Within HSE06+BSE, Pb2MgCdSn2Se6 (space group C2) is found to have a median energy of the optical transitions of 2.777 eV.
Within r²SCAN+rVV10, Se8TeO3 (space group #5) is found to have a median energy of the optical transitions of 3.672 eV.
Within HSE06 hybrid DFT, ZrNH (space group #129) is found to have a median energy of the optical transitions of 6.129 eV.
Na5AgAs2S8 (space group #6) was studied in HSE06 hybrid DFT, where its median energy of the optical transitions equals 7.707 eV.
Within OFR2, substitutional W on the Si site in tetragonal silicon disulfide (1/8 substitution) is found to have a median energy of the optical transitions of 5.674 eV.
Within DFT (PBEsol), potassium hydrogen sulfide (space group #26) is found to have a median energy of the optical transitions of 7.933 eV.
RbNa5As2 (space group P3m1) was studied in r2SCAN meta-GGA, where its median energy of the optical transitions equals 2.950 eV.
Within DFT (PBEsol), SiP (space group Pnnm) is found to have a median energy of the optical transitions of 3.459 eV.
Ga2AlIn3N6 (space group #1) was studied in evGW@r²SCAN, where its median energy of the optical transitions equals 7.465 eV.
Within MGGAC, LiRhSe2 (space group P-3m1) is found to have a median energy of the optical transitions of 3.064 eV.
Sc3InCr2O12 (space group #38) was studied in DD-r²SCANH, where its median energy of the optical transitions equals 7.715 eV.
Te3SeO8 (space group #6) was studied in rev-vdW-DF2, where its median energy of the optical transitions equals 5.807 eV.
Within evGW0@r²SCAN, MgAs4 (space group #14) is found to have a median energy of the optical transitions of 4.363 eV.
Within DFT (PBEsol), SrScAgTe3 (space group #63) is found to have a median energy of the optical transitions of 2.980 eV.
Within r²SCANh, MgAs3P (space group Pc) is found to have a median energy of the optical transitions of 4.635 eV.
Within HSE12s, AlInB8P6Sb4 (space group Pm) is found to have a median energy of the optical transitions of 5.433 eV.